First-principles data

CaF2 (space group Fm-3m, #225), Ni-for-Ca substitution (NiCa) by DD-RSH-CAM (remark: this charge state isn't settled) → nearest-neighbour distance dNN of Ni (neighbour: F), charge -4 2.83 Å, Ni dopant offset from the lattice site at q = -4 1.05 Å
rutile MgF2, Ni-for-Mg substitution (NiMg) by DD-RSH-CAM (remark: this charge state isn't settled) → nearest-neighbour distance dNN of Ni (neighbour: F), charge +2 1.73 Å, Ni dopant offset from the lattice site at q = +2 0.01 Å, nearest-neighbour distance dNN of Ni (neighbour: F), charge +1 1.88 Å, Ni dopant offset from the lattice site at q = +1 0.00 Å, nearest-neighbour distance dNN of Ni (neighbour: F), charge -1 2.10 Å, Ni dopant offset from the lattice site at q = -1 0.00 Å